Computed values

slab model of the monoclinic HfO2 (-101) surface (P21/c, free-standing, 8 cation layers), H2O coverage of 5 per 35 Å² on each side
functional: r2SCAN+rVV10
remark: not checked against measurements
interlayer relaxation between cation layers 1 and 2 relative to the bulk (numbered from the surface, averaged over both faces): -4.6 %
interlayer relaxation between cation layers 2 and 3 relative to the bulk (numbered from the surface, averaged over both faces): 2.5 %
interlayer relaxation between cation layers 3 and 4 relative to the bulk (numbered from the surface, averaged over both faces): 0.3 %
interlayer relaxation between cation layers 4 and 5 relative to the bulk (numbered from the surface, averaged over both faces): -0.3 %